[scalar-relativistic LDA] tantalum–gold neutral-atom pair in isolation, lowest electronic state found, classical scattering, repulsive part of the potential, vs. center-of-mass energy (remark: not checked against measurements): momentum-transfer cross section at 100 eV = 5.36 Å², momentum-transfer cross section at 300 eV = 3.63 Å², momentum-transfer cross section at 1000 eV = 2.20 Å², momentum-transfer cross section at 3000 eV = 1.30 Å²